{"compound": "AlIn3As2Sb2", "space_group": "Cm, #8", "method": "r2SCAN", "lattice constant a [Å]": 28.83, "lattice constant b [Å]": 4.412, "lattice constant c [Å]": 7.636}